Simulation summary

| Formula | Symmetry | Theory | Remark | net magnetization [μB per atom] | expt. |
|---|---|---|---|---|---|
| TmAgTe2 | I41/amd | r2SCAN+rVV10 | 4f moments left out | 0.00 | - |
| Pd3Bi2 | Pmmn | r²SCAN | - | 0.00 | - |
| Tl2PtI5Cl | P21 | r2SCAN+rVV10 | - | 0.00 | - |
| (N2H4)(As4S4) | C2 | r2SCAN+D4 | - | 0.00 | - |
| Hg3ZnCl4 | C2/m | r2SCAN+D4 | - | 0.00 | - |
| NaIO3 | Pnma | GGA-PBE | - | 0.00 | - |
| ScAlB2O6 | C2/c | r²SCAN | - | 0.00 | - |
| Sr2BeAs2 | Ibam | GGA-PBE | - | 0.00 | - |
| Cu2S3 | P-1 | GGA-PBE | - | 0.00 | - |
| Ca2SeCl2 | P-3m1 | r2SCAN+rVV10 | - | 0.00 | - |
| YNbO4 | P2/c | GGA-PBEsol | - | 0.00 | - |
| MnFeCo | Pnma | r²SCAN | - | 2.65 | - |
| full-Heusler Co2HfSi | - | GGA-PBE | - | 0.50 | - |
| Heusler Rh2MnAl | - | r2SCAN+rVV10 | - | 0.00 | - |
| WNi4Os3 | P-6m2 | r²SCAN | - | 0.25 | - |
| Cs3Sc2Sb3 | P-62m | r²SCAN | - | 0.00 | - |
| CoMnO2 | I-42d | r2SCAN+U | - | 0.50 | - |
| LiFe4AlO8 | R3m | r²SCAN | - | 0.71 | Li(Fe0.8Al0.2)5O8 (alloy): saturation moment per atom 0.0886 μB (absolute saturation, 0 K) |
| HfMnIr2 | Fm-3m | r²SCAN | - | 1.25 | - |
| Na2MgH4 | I4/mmm | r2SCAN+rVV10 | - | 0.00 | - |
| CsNa5S3 | P-3m1 | r²SCAN | - | 0.00 | - |
| LaNiReO6 | P21/m | GGA-PBEsol | - | 0.00 | - |
| Re2Os5B4 | R-3m | r²SCAN | - | 0.00 | - |
| γ′-Fe4C | - | r²SCAN | - | 2.13 | - |
| Ruddlesden-Popper K3Mn2F7 | - | r²SCAN | - | 0.00 | - |
| Rb2CuCl4 | Cmce | r2SCAN+rVV10 | the magnetic order is undecided | 0.14 | - |
| RbYZnO3 | R3m | HSE | - | 0.00 | - |
| RbK3S2 | Pn-3m | r2SCAN+rVV10 | - | 0.00 | - |
| Ca2Pt2Hg | Immm | r²SCAN | - | 0.00 | - |
| Na2AuAs | F-43m | r²SCAN | - | 0.00 | - |
| Nb3WB2C3 | R3m | r²SCAN | - | 0.00 | - |
| Ag3AuP6 | P-1 | r²SCAN | - | 0.00 | - |